DFT results

a-SiO$_{2}$ with OH coverage of 4.1 nm⁻², surface O atom (bonded to Si, and to Zr of the adsorbate; 0.5 Å below the adsorbate-free surface's top heavy atom; one of 2 alike) beside the adsorbed product of the step O-H* + O-ZrCl3* → (O)2ZrCl2* + HCl (earlier: ZrCl4 binds at O-H and loses Cl as HCl), adsorption density 0.69 nm⁻²
functional: PBEsol ΔSCF on r2SCAN+rVV10 geometries
remark: its lab check passed, but had no case like this; one small patch, and a learned potential made the glass; the surface is metastable, as it has a lower form; the product may have lower forms
O 1s core-level binding energy (CLBE, from the surface's pre-adsorption vacuum level, aligned to one measured peak): 537.55 eV
O 1s binding energy shift relative to the substrate peak: -0.62 eV